amorphous InGaZnO4 (cooled at 3 K/ps), O atom (bonded to 2 In and 1 Zn; 3.16 Å from the defect) at interstitial H (charge +1; as a hydroxyl; nearest metals Ga at 2.5 Å, Ga at 2.6 Å, In at 2.6 Å, In at 2.7 Å and In at 2.7 Å) / LAK on r2SCAN geometries (remark: such values missed their lab check; a learned potential made the glass) / ¹⁷O quadrupole coupling C_Q (eQV_zz/h): 4.09 MHz
rearranged form of amorphous SiO2 with F, one impact of a neutral 35 eV Ar atom, perpendicular impact on a slab at 0 K, lateral offsets of 0.56 Å from F lying 1.4 Å below the uppermost host atom and 0.92 Å from Si lying 2.3 Å below it, depth negative above that atom / r2SCAN molecular dynamics (remark: the total energy wasn't well conserved; one trajectory, not a mean; a learned potential made the glass) / projectile kinetic energy at 1 fs: 35.02 eV / projectile kinetic energy at 6 fs: 34.87 eV / projectile kinetic energy at 11 fs: 32.94 eV / projectile kinetic energy at 16.5 fs: 21.49 eV / projectile kinetic energy at 17.8 fs: 17.79 eV / projectile kinetic energy at 24.5 fs: 7.88 eV